rev-vdW-DF2 gives the reaction NbCl5* + H* -> NbCl4* + HCl* on silicon-terminated NbSi2(10-12) precovered with 9.8 H/nm² (1.53 nm² cell) (remark: the surface itself rearranges; the layer rearranges into a higher form than its reference, and a lower one may exist) a dTS(Nb-Cl), breaking bond of 2.77 angstrom, a d(Cl–H) at the transition state for the incipient bond of 1.57 angstrom, a magnitude of the imaginary frequency at the transition state in the rigid-slab approximation of 848 cm⁻¹, a q_Bader(ads) at the TS of -0.98 e and a ZPVE correction to the forward barrier height of -0.10 eV.

r2SCAN with semicore states predicts that an In atom (bonded to 5 O at 2.06 to 2.38 Å) in amorphous multicomponent oxide with In, Ga and Zn cations in a mole ratio of 5:1:6 (defect-free, quenched sample 7) (remark: such values missed their lab check, which had only other elements; a learned potential made the glass; the sign means little, as η is near 1) has a nuclear quadrupole interaction constant C_Q(¹¹⁵In) of 318 MHz.

r2SCAN molecular dynamics gives the recoil ejection of Cl from the surface of p(2×2)-reconstructed Ge(100) slab (initially adsorbate-free, tilted dimers) with Cl added at a surface density of 3.1 nm⁻² (kick along the outward normal to the Cl atom, which has 1 Cl-Ge bond to the surface and is outermost, 1.28 nm² cell at 0 K, one trajectory after a recoil of 4.041 eV) an elevation of Cl relative to its starting height at an elapsed time of 13.14 fs of 0.58 angstrom, an elevation of Cl relative to its starting height at an elapsed time of 25 fs of 1.02 angstrom, an elevation of Cl relative to its starting height at an elapsed time of 42.73 fs of 1.55 angstrom, an elevation of Cl relative to its starting height at an elapsed time of 65.66 fs of 2.06 angstrom and an elevation of Cl relative to its starting height at an elapsed time of 92.35 fs of 2.55 angstrom.

rev-vdW-DF2 gives an ordered monolayer of the phosphonic acid C6H7O3P (R-PO(OH)2 → RPO3H* + H*, R = phenyl, H* on a surface anion) on bare β-Ga2O3(010) (1.46 molecules per nm², 1 per cell) (remark: protons moved, so the layer isn't quite the equation's product) a ⟨N_bonds⟩ (molecule–surface) of 2 per molecule and a mean bond length between adsorbate O and surface Ga of 1.84 angstrom.

r2SCAN molecular dynamics gives one impact of a neutral 5 eV F atom on silicon (100) (clean p(2×2) buckled-dimer starting surface, added fluorine coverage 13.5 nm⁻²) (incident along the normal, aimed at a point 0.1 Å from the highest Si atom, on a line that passes 1.30 Å from F 0.8 Å above the top and 1.50 Å from F 0.6 Å above the top, slab at 0 K, depths below the host's highest atom, negative above it) (remark: one trajectory, not a mean) a distance from the projectile to the nearest atom at 58.6 fs of 2.44 angstrom, a distance from the projectile to the nearest atom at 84.7 fs of 2.04 angstrom, a distance from the projectile to the nearest atom at 108.1 fs of 1.71 angstrom, a distance from the projectile to the nearest atom at 142 fs of 1.98 angstrom, a distance from the projectile to the nearest atom at 198.2 fs of 2.15 angstrom and a distance from the projectile to the nearest atom at 223.9 fs of 1.71 angstrom.

LAK ΔSCF on r2SCAN geometries predicts that an O atom (neighbours Ga at 1.84 Å (which has 4 O), Zn at 1.93 Å (4 O), Zn at 2.12 Å (4 O), Zn at 2.20 Å (4 O)) in gallium zinc oxide (amorphous, 1 Ga per 1 Zn) (defect-free, quenched sample 8) (remark: not checked against measurements; a learned potential made the glass) has a XPS chemical shift ΔEb of the O 1s level relative to its mean in the defect-free film of 0.30 eV.

r2SCAN predicts that V_As near the interface of coherently strained Al0.25Ga0.75As on GaAs(001) (6.4 Å into the GaAs from interface 1, at a site bonded to 4 Ga) (remark: one site in one model; a metastable level in HSE06; the same calculation in HSE06 missed its lab check) has a Fermi level position above the GaAs VBM where the stable charge state changes between +1 and 0 of 0.48 eV and a Fermi level position above the GaAs VBM where the stable charge state changes between 0 and -1 of 0.42 eV.

transition-state theory with Eckart tunneling on r2SCAN-D4//ωB97X-D3(BJ) gives the gas-phase ligand exchange W((CH3)3CN)2(N(CH3)2)2 + Si2H6 → WH((CH3)3CN)2(N(CH3)2) + CH3N(CH3)SiH2SiH3 (remark: not checked against measurements) a common logarithm of the high-pressure limiting rate coefficient in cm³ molecule⁻¹ s⁻¹ at 100 °C of -22.8, a common logarithm of the high-pressure limiting rate coefficient in cm³ molecule⁻¹ s⁻¹ at 200 °C of -21.5, a common logarithm of the high-pressure limiting rate coefficient in cm³ molecule⁻¹ s⁻¹ at 300 °C of -20.6 and a common logarithm of the high-pressure limiting rate coefficient in cm³ molecule⁻¹ s⁻¹ at 400 °C of -19.9.

ωB97M-V//r2SCAN+rVV10 gives acetic acid adsorbed on hydroxylated monoclinic ZrO2(001), with 7.5 bridging OH per nm² (coverage 0.93 per nm², intact) (remark: not checked against measurements; at best metastable, as a reacted form is lower in r2SCAN+rVV10) an E_ads (negative for stable adsorption) of -1.30 eV.

rev-vdW-DF2 predicts that the reaction Ru(tmm)(CO)3* → Ru(CO)3* + tmm* on Al-terminated RuAl(100) precovered with 6.2 CH3 per nm² (1.61 nm² cell, tmm: trimethylenemethane) (remark: this method missed its lab check on clean surfaces' barriers; a lower path may have been missed; DFT didn't follow the whole path; the saddle is mainly another motion than the bond's breaking) has an activation energy from the adsorbed reactant of 1.50 eV and a transition-state energy referenced to the vapour-phase reactant of 0.88 eV.

r2SCAN on HSE06 geometries predicts that a N–N defect pair (N_{O}–N_{O}) in zircon (ZrSiO4) (charge -1, spin 1/2, about C1 symmetry, nucleus: O with 1 Si at 1.62 Å and 2 Zr at 2.21 to 2.24 Å, 2.87 Å from the atom with the most spin) (remark: this charge is never the stable one; the sign means little, as η is near 1) has a ¹⁷O nuclear quadrupole coupling e²Qq/h of 2.35 MHz.

RPBE on r2SCAN geometries predicts that Ge on Zr's site in ZrB2 [P6/mmm] (remark: not checked against measurements; may not be converged with the cell's size) has a solution energy of Ge relative to bulk Ge and bulk Zr of 5.99 eV.

r2SCAN gives a Zr–S defect pair (Zr_{Si}–S_{O}) in α-quartz SiO2 [#154] (net spin 0 μB at charge +2 and 1 μB at charge +1, in a metastable form at charge +2) (remark: it has rearranged away from the named sites; this method missed its lab check) a (2+/+) CTL above the VBM of 0.01 eV and a (2+/+) CTL below the CBM of 6.60 eV.

HSE06 ΔSCF on r2SCAN+rVV10 geometries predicts that an S atom (in SH; bonded to H, and to In of the surface) of the adsorbed product of the step H2S → SH* + H* (H2S dissociates at a bond to H) on InP(110) (clean surface) (coverage 0.68 per nm²) (remark: its lab check passed, but had no case like this; the product may have lower forms) has a S 2p3/2 core ionization energy (relative to the vacuum level of the surface with no adsorbate, calibrated using one experimental peak) of 166.06 eV.

PBEsol ΔSCF on r2SCAN+rVV10 geometries gives a C atom (in C7H9; bonded to 3 C, and to Ru of the surface) of the adsorbed product of the step Ru(EtCp)2 → Ru(EtCp)* + EtCp* on adsorbate-free Ru(0001) (coverage 0.99 per nm²) (remark: not checked against measurements; the product may have lower forms) a core-level C 1s binding-energy shift (relative to C bonded to 3 C and Ru in gaseous Ru(EtCp)2, after adding the adsorbate-free surface's work function) of -0.17 eV.

HISS predicts that carbon substituting for oxygen together with added hydrogen near the amorphous Al2O3/amorphous In3GaZn2O8 interface (0.3 Å into the amorphous Al2O3 from interface 1) (remark: one site in one model; one charge is only metastable; the passivant doesn't stay bonded at the defect; includes a wider rearrangement of the stack; an unsure charge correction; the same calculation in HSE06 missed its lab check) has a thermodynamic charge-state transition energy (+5/+4) measured from the valence band top of amorphous In3GaZn2O8 of 4.91 eV.

HSE06 predicts that silicon substituted for carbon near the interface of SiO2 with the (1-100) face of 4H-SiC (1.0 Å into the 4H-SiC from interface 2, at a site bonded to 4 Si) (remark: one site in one model; its rebonding leaves an atom further out short of a bond; this method missed its lab check) has a disproportionation energy U_eff for 2 D^q → D^(q+1) + D^(q−1), q = +1 of 0.45 eV.

harmonic transition-state theory on r2SCAN+rVV10//rev-vdW-DF2 predicts that MoO2I2* dissociation to MoOI2* + O* on Al/Mo(321) with 5.4 Al atoms/nm² (1.11 nm² cell) (remark: the same calculation in rev-vdW-DF2 missed its lab check on clean surfaces' barriers; it may split as it lands; may be too fast, as any rise to the separated fragments isn't counted) has a log10 k_fwd (s⁻¹) at 200 °C of 9.4, a log10 k_fwd (s⁻¹) at 300 °C of 10.0 and a log10 k_fwd (s⁻¹) at 400 °C of 10.5.

r2SCAN (VASP) gives As on Ag's site at the coherent twin boundary on (111) in cubic Ag [#225] a Q_Bader(As), site nearest the fault plane of -0.3 e, a d_min(As–Ag) at the site closest to the fault plane of 2.917 angstrom, an off-site shift Δr(As) at the site closest to the fault of 0.00 angstrom, a Bader charge of As far from the fault of -0.3 e, a minimum As–Ag distance far from the fault plane of 2.915 angstrom and an off-center displacement of As far from the fault of 0.00 angstrom.

LAK on r2SCAN geometries predicts that a Ga atom (bonded to 4 O; 3.85 Å from the defect) at an O vacancy with one H 3.7 Å away (charge -1; as H on metal; the missing O was bonded to 1 In, 1 Ga and 1 Zn; the metals nearest to the vacant site are In at 2.2 Å, In at 2.6 Å, Ga at 3.3 Å, Zn at 3.6 Å and Ga at 3.8 Å) in amorphous In-Ga-Zn oxide (In:Ga:Zn = 2:1:1) (remark: such values missed their lab check; a learned potential made the glass; it may ionize in a larger cell; metals trap two of the electrons, and in HSE06 such forms are almost never as stable as charge +1; includes a lasting rearrangement of the glass) has a quadrupole interaction constant C_Q of the ⁷¹Ga nucleus of 10.2 MHz.

HSE06//r2SCAN+rVV10 gives the removal of one surface atom as GeH(g) on (100) surface of Si0.5Ge0.5, reconstructed p(2×2) with buckled dimers and initially bare, after adsorbing 1.6 H per square nanometre (1.23 nm² cell) (remark: not checked against measurements; an upper bound; one random arrangement of the alloy) an energy cost of removal at the easiest site found, with any ligands abstracted from the surface of 5.73 eV.

PBE0-D3(BJ)/SMD//B3LYP-D4 gives the aqueous oxidation of the Si-H bond of Si(GeH3)3-H (a cluster model of SiGe) by H2O2 with F⁻ (3 further explicit waters, etchant at 1 mol/L, its parts already together, an alternative to the lowest path found, multistep oxidation) (remark: this method missed its lab check) a maximum Gibbs energy rise from the reactants or any minimum to a later transition state at 25 °C of 117.2 kJ/mol.

HSE06 on r2SCAN geometries predicts that Cu on Si's site at the C core of the 90° Shockley partial in cubic SiC [#216] (Burgers vector 1/6⟨112⟩, line along ⟨110⟩, glide plane (111), core structure: glide set, with the double-period reconstruction, one defect per 12.3 Å of line) (remark: the same calculation in r2SCAN missed its lab check in Si) has a segregation energy to the dislocation with EF at VBM + 0.55 eV, sign chosen so that positive means attraction of 1.83 eV and a segregation energy to the dislocation with EF at VBM + 2.23 eV, sign chosen so that positive means attraction of 1.52 eV.

HISS predicts that N on Si's site with added H near the interface of nitrided SiO2 on Si(001) (2.6 Å into the Si from interface 1) (remark: one site in one model; one charge is only metastable; includes a wider rearrangement of the stack; the same calculation in HSE06 missed its lab check) has a (-1/-2) charge transition level above the Si VBM of 1.77 eV.